Simulation summary

r²SCAN+U run on AgCr2O6 in P-1 finished: VB effective density of states at 300 K = 1.7e+20 per cm³, energy separation to the next valence band of the same spin = 0.06 eV, ΔE to VB top of opposite spin = 0.85 eV
r²SCAN+rVV10 run on La6GeAs3P2 in C2/m finished: calculated E_gap = 0.00 eV